First-principles data

gas-phase dissociative ionization e⁻ + TiCpBr → TiCp + Br⁺ + 2 e⁻ by PBE0-D3(BJ)//ωB97X-D3(BJ) (remark: not checked against measurements; a ground state's spin is unsure) → thermochemical threshold energy at 0 K 16.59 eV
CHCHCHC adsorbed on the Mo (110) facet by optB88-vdW//rev-vdW-DF2 (remark: the same calculation in rev-vdW-DF2 missed its lab check) → formation energy (against CH4(g) and H2(g)) 2.68 eV
gaseous GeF3(OH), name: trifluoro(hydroxy)germane by binary-encounter-Bethe (BEB) theory on Hartree-Fock orbitals with an ωB97M-V threshold (remark: not checked against measurements) → peak total electron-impact ionization cross section 6.62 Å², electron energy at the peak of the ionization cross section 114 eV
amorphous SiO2 with 4.1 OH per 100 Å² of surface, reaction Ru(C6H6)(chd) → Ru(C6H6)* + chd (Ru(C6H6)(chd) = (benzene)(1,3-cyclohexadiene)ruthenium) at a full inhibitor layer of acetic acid (bound by AcOH + OH* → C2H3O2* + H2O; 3.4 per nm²), less one molecule per cell,, at a gas pressure of 10 Pa, in a 1.45 nm² simulation cell by transition-state theory on optB88-vdW//r2SCAN+rVV10 (remark: not checked against measurements; from a constrained structure, not a true saddle; one patch of a glass that a learned potential made; the constraint may raise the top; the slab has a lower form; the true top may be higher; with estimated vibrations) → log10 of the rate constant of the reaction from the adsorbed state in s⁻¹ (250 °C) -13.8
Cl segregated to the Σ11 (332)[1-10] symmetric tilt GB in face-centred cubic Cu, on Cu sites, solute coverage 0.83 atoms/nm² by DFT-r2SCAN → shortest Cl-Cu distance 2.47 Å, Bader charge of the Cl solute -0.60 e, expansion normal to the boundary, relative to the clean one 0.06 Å
NbBr2(a) + H(a) → NbBr(a) + HBr(a) on NbSi2(10-12) (Si-terminated) by optB88-vdW//rev-vdW-DF2 (remark: the same calculation in rev-vdW-DF2 missed its lab check; the surface itself rearranges) → activation barrier from the separately adsorbed reactants 1.83 eV
a-ZrO2, reaction Zr-O + H2O → Zr-OH + H-O of one molecule with one Zr-O bond, scission of a representative 2.05 Å bond, with 6 O around the attacked zirconium and 3 Zr around the leaving oxygen, whose other bonds lie 99° and 125° from it by r2SCAN+rVV10 (remark: a learned potential made the glass) → computed gap of the cell at Γ (before the molecule comes) 3.95 eV, computed gap of the cell at Γ (with the molecule beside it, before it reacts) 3.95 eV
anatase TiO2 with 4 Mg for Ti and 8 Ta for Ti in 12 formula units, lowest arrangement found, stress-free, space group P-1, the ideal anatase cell's axes a ≤ b by r2SCAN+rVV10 (remark: not checked against measurements) → lattice constant a 3.880 Å, lattice constant b 3.894 Å, lattice constant c 9.952 Å, volume per formula unit 37.59 Å³, largest deviation of a cell angle from 90° 0.4 degrees